Simulation summary

At the DFT (PBEsol) level, V2TaNbC4 in C2/m shows a mass density of 8.878 g/cm³, a ⟨d_NN⟩ of 2.125 angstrom, a unit-cell edge length a of 9.995 angstrom, a b lattice parameter of 3.051 angstrom, a lattice parameter c of 5.282 angstrom and an angle between the a and c axes of the conventional cell of 100.1 degrees.